{"compound": "calcium metavanadate(010)", "space_group": "C2/m", "system": "3.7 Å slab", "method": "PBE", "calculated E_gap [eV]": 2.54}
{"compound": "α-cristobalite SiO2", "space_group": "P41212", "system": "(001) surface, 5.3 Å film", "expt.": "bulk SiO2 (amorphous): band gap = 8.9 eV (approximate)", "method": "HSE06@PBE", "calculated E_gap [eV]": 5.26}